[r2SCAN+rVV10] Tl2PdBrCl3 (space group Amm2, No. 38): single-crystal elastic constant C11 = 28.9 GPa, single-crystal elastic constant C12 = 15.8 GPa, single-crystal elastic constant C13 = 15.2 GPa, single-crystal elastic constant C22 = 31.2 GPa, single-crystal elastic constant C23 = 12.7 GPa, single-crystal elastic constant C33 = 26.3 GPa
[DFT (r2SCAN)] Ca4Y3S8 (space group C2/m): single-crystal elastic constant C11 = 162 GPa, single-crystal elastic constant C12 = 24.0 GPa, single-crystal elastic constant C13 = 23.6 GPa, single-crystal elastic constant C22 = 156 GPa, single-crystal elastic constant C23 = 24.5 GPa, single-crystal elastic constant C33 = 148 GPa
[DFT (r2SCAN)] RbY(TeO3)2 (space group Pnma, No. 62): single-crystal elastic constant C44 = 28.3 GPa, single-crystal elastic constant C55 = 22.7 GPa, single-crystal elastic constant C66 = 28.6 GPa
[DFT (r2SCAN)] MgRh6SiP3 (space group P-6m2, No. 187): single-crystal elastic constant C11 = 355 GPa, single-crystal elastic constant C12 = 150 GPa, single-crystal elastic constant C13 = 182 GPa, single-crystal elastic constant C33 = 267 GPa, single-crystal elastic constant C44 = 56.6 GPa
[DFT (r2SCAN)] Mg5GaSn6 intermetallic (space group Cmmm, No. 65): single-crystal elastic constant C44 = 11.8 GPa, single-crystal elastic constant C55 = 9.3 GPa, single-crystal elastic constant C66 = 14.1 GPa
[DFT (r2SCAN)] SrP2TeO8 (space group P2_1/c, No. 14): single-crystal elastic constant C11 = 142 GPa, single-crystal elastic constant C12 = 30.0 GPa, single-crystal elastic constant C13 = 52.3 GPa, single-crystal elastic constant C22 = 109 GPa, single-crystal elastic constant C23 = 40.4 GPa, single-crystal elastic constant C33 = 122 GPa
[DFT (r2SCAN)] V2Pt9Ga intermetallic (space group P4/mmm, No. 123): single-crystal elastic constant C11 = 354 GPa, single-crystal elastic constant C12 = 200 GPa, single-crystal elastic constant C13 = 196 GPa, single-crystal elastic constant C33 = 347 GPa, single-crystal elastic constant C44 = 106 GPa, single-crystal elastic constant C66 = 123 GPa
[r2SCAN+rVV10] barium zinc phosphide (Ba2Zn2P3) (space group C2/m, No. 12): single-crystal elastic constant C44 = 43.5 GPa, single-crystal elastic constant C55 = 35.9 GPa, single-crystal elastic constant C66 = 31.9 GPa, single-crystal elastic constant C15 = -3.5 GPa, single-crystal elastic constant C25 = 2.1 GPa, single-crystal elastic constant C35 = 5.0 GPa
[DFT (r2SCAN)] LaRhSn (space group P-62m): single-crystal elastic constant C11 = 132 GPa, single-crystal elastic constant C12 = 81.0 GPa, single-crystal elastic constant C13 = 79.1 GPa, single-crystal elastic constant C33 = 158 GPa, single-crystal elastic constant C44 = 42.7 GPa
[r2SCAN+U] copper cobalt oxide (Cu2CoO3) (space group Pmmn, No. 59): single-crystal elastic constant C44 = 31.4 GPa, single-crystal elastic constant C55 = 44.0 GPa, single-crystal elastic constant C66 = 83.9 GPa
[r2SCAN+rVV10] C16H20N4O4 (space group P-1, No. 2): single-crystal elastic constant C45 = 3.2 GPa, single-crystal elastic constant C46 = -1.3 GPa, single-crystal elastic constant C56 = -1.3 GPa
[DFT (r2SCAN)] zirconium cobalt iridium antimonide (Zr2CoIrSb2) (space group Pm, No. 6): single-crystal elastic constant C44 = 83.9 GPa, single-crystal elastic constant C55 = 83.8 GPa, single-crystal elastic constant C66 = 77.4 GPa, single-crystal elastic constant C15 = 5.8 GPa, single-crystal elastic constant C25 = -3.8 GPa, single-crystal elastic constant C35 = 0.8 GPa
[DFT (r2SCAN)] thallium silver selenide (TlAgSe) (space group Pnma, No. 62): single-crystal elastic constant C11 = 48.5 GPa, single-crystal elastic constant C12 = 36.7 GPa, single-crystal elastic constant C13 = 36.9 GPa, single-crystal elastic constant C22 = 70.3 GPa, single-crystal elastic constant C23 = 45.6 GPa, single-crystal elastic constant C33 = 58.9 GPa
[DFT (r2SCAN)] gold scandium selenide (AuSc6Se5) (space group C2/m, No. 12): single-crystal elastic constant C11 = 141 GPa, single-crystal elastic constant C12 = 42.1 GPa, single-crystal elastic constant C13 = 53.9 GPa, single-crystal elastic constant C22 = 141 GPa, single-crystal elastic constant C23 = 55.0 GPa, single-crystal elastic constant C33 = 127 GPa
[DFT (r2SCAN)] cubic pyrochlore Bi2Ti2O7: single-crystal elastic constant C11 = 308 GPa, single-crystal elastic constant C12 = 131 GPa, single-crystal elastic constant C44 = 76.8 GPa
[DFT (r2SCAN)] rhodium fluoride (RhF4) (space group Fdd2, No. 43): single-crystal elastic constant C11 = 86.1 GPa, single-crystal elastic constant C12 = 55.1 GPa, single-crystal elastic constant C13 = 23.9 GPa, single-crystal elastic constant C22 = 97.9 GPa, single-crystal elastic constant C23 = 30.6 GPa, single-crystal elastic constant C33 = 32.8 GPa
[r2SCAN+rVV10] C8H12FeK2N12 (space group R-3, No. 148): single-crystal elastic constant C11 = 36.1 GPa, single-crystal elastic constant C12 = 17.6 GPa, single-crystal elastic constant C13 = 15.0 GPa, single-crystal elastic constant C33 = 24.1 GPa, single-crystal elastic constant C44 = 5.5 GPa, single-crystal elastic constant C14 = 1.8 GPa
[r2SCAN+U] CuCo2(PO4)2 (space group P-1, No. 2): single-crystal elastic constant C24 = 8.0 GPa, single-crystal elastic constant C25 = 12.2 GPa, single-crystal elastic constant C26 = -9.5 GPa, single-crystal elastic constant C34 = 19.9 GPa, single-crystal elastic constant C35 = 20.2 GPa, single-crystal elastic constant C36 = -8.6 GPa
[r2SCAN+rVV10] scandium telluride (ScTe2) (space group Immm, No. 71): single-crystal elastic constant C11 = 94.6 GPa, single-crystal elastic constant C12 = 28.1 GPa, single-crystal elastic constant C13 = 31.9 GPa, single-crystal elastic constant C22 = 140 GPa, single-crystal elastic constant C23 = 23.9 GPa, single-crystal elastic constant C33 = 99.9 GPa
[DFT (r2SCAN)] SrPt(SO4)2 (space group C2/m, No. 12) (remark: elastically unstable): single-crystal elastic constant C44 = 36.7 GPa, single-crystal elastic constant C55 = 15.7 GPa, single-crystal elastic constant C66 = -11.9 GPa, single-crystal elastic constant C15 = 3.4 GPa, single-crystal elastic constant C25 = -10.5 GPa, single-crystal elastic constant C35 = -12.3 GPa
[r2SCAN+rVV10] BaSr3Pt intermetallic (space group Cmc2_1, No. 36): single-crystal elastic constant C44 = 6.8 GPa, single-crystal elastic constant C55 = 10.3 GPa, single-crystal elastic constant C66 = 5.7 GPa
[r2SCAN+rVV10] silver copper niobium selenide (AgCu2NbSe4) (space group P-42m, No. 111): single-crystal elastic constant C11 = 78.6 GPa, single-crystal elastic constant C12 = 17.2 GPa, single-crystal elastic constant C13 = 14.3 GPa, single-crystal elastic constant C33 = 67.9 GPa, single-crystal elastic constant C44 = 11.5 GPa, single-crystal elastic constant C66 = 20.7 GPa
[DFT (r2SCAN)] yttrium magnesium chromium sulfide (YMgCrS4) (space group Imma, No. 74): single-crystal elastic constant C11 = 116 GPa, single-crystal elastic constant C12 = 38.6 GPa, single-crystal elastic constant C13 = 55.3 GPa, single-crystal elastic constant C22 = 120 GPa, single-crystal elastic constant C23 = 60.7 GPa, single-crystal elastic constant C33 = 99.9 GPa
[DFT (r2SCAN)] Co2P (space group Pnma): single-crystal elastic constant C11 = 217 GPa, single-crystal elastic constant C12 = 152 GPa, single-crystal elastic constant C13 = 167 GPa, single-crystal elastic constant C22 = 323 GPa, single-crystal elastic constant C23 = 160 GPa, single-crystal elastic constant C33 = 428 GPa